Simulation summary

crystal  symmetry  case  functional  remark  result
BN  F-43m  Si on B's site next to a vacancy of B, in its lowest form at each charge  r2SCAN  not checked against measurements  relaxation volume (charge -1, Fermi level at the valence band top) 8.2 Å³; relaxation volume (charge -1, Fermi level at the conduction band bottom) 7.6 Å³; slope of the formation energy with tensile biaxial strain in the (001) plane (charge -1, Fermi level at the valence band top, minimum over orientations) -334 meV/%; slope of the formation energy with tensile biaxial strain in the (001) plane (charge -1, Fermi level at the valence band top, maximum over orientations) -275 meV/%; slope of the formation energy with tensile strain under uniaxial stress along [110] (charge -1, Fermi level at the valence band top, minimum over orientations) -193 meV/%; slope of the formation energy with tensile strain under uniaxial stress along [110] (charge -1, Fermi level at the valence band top, maximum over orientations) -84 meV/%
clean anatase TiO2(101) surface  -  ordered monolayer of the phosphonic acid C7H9O3P (R-PO(OH)2 → RPO3H* + H*, R = benzyl, H* on a surface anion), packing density 2.58 molecules/nm², 1 per supercell  rev-vdW-DF2  this kind of calculation missed its lab check; such tilts were far too large; protons moved, so the layer isn't quite the equation's product  tilt of the tails from the surface normal 68 degrees
aqueous cleavage of the Si-O bond of SiF-O at a corner of the cube Si8O12, whose other corners bear H (a cluster model of SiO2) by HF  -  3 added explicit waters, c(etchant) = 1 mol/L, along the associative path  LC-ωPBE-D3(BJ)/SMD//B3LYP-D4  this method missed its lab check  Gibbs energy of the reactant complex relative to the separated reactants (25 °C) 31.6 kJ/mol; Gibbs energy of the first transition state relative to the separated reactants (Si-F forms and 2 H transfers, 25 °C) 65.7 kJ/mol; Gibbs energy of the first intermediate relative to the separated reactants (adduct, 25 °C) 42.0 kJ/mol; Gibbs energy of the second transition state relative to the separated reactants (H transfer, 25 °C) 52.9 kJ/mol; Gibbs energy of the second intermediate relative to the separated reactants (adduct, 25 °C) 54.7 kJ/mol; Gibbs energy of the third transition state relative to the separated reactants (Si-O breaks, 25 °C) 57.6 kJ/mol
RuCp2 adsorbed on bare α-Al2O3(1-102)  -  coverage 0.82 per nm², intact  rev-vdW-DF2//r2SCAN+rVV10  not checked against measurements  adsorption energy (negative if bound) -0.64 eV